Computed values

r2SCAN meta-GGA predicts that WC (P-6m2, No. 187) (WC-type structure, under a constant hydrostatic pressure of 4 GPa, in shear on (0001) along [1-100], other stresses relaxed, stress and strain counted from the hydrostatic state) has a lowest Christoffel eigenvalue ρv² over all propagation directions at 14% shear strain of 69.7 GPa.